{"compound": "Tl₅Ag₃P₄S₁₂", "space_group": "C2/c", "method": "r2SCAN+rVV10", "effective mass of holes at 2° to the a-axis [m_0]": 0.76, "mh* along b [m_0]": 3.6, "hole effective mass at 2° from the normal to the ab plane [m_0]": 4.8}